DFT results

formula, space group, case, method, calculated bandgap [eV]
hexagonal BiTeF, P63mc, +2% biaxial strain in the (0001) plane, LDA, 0.94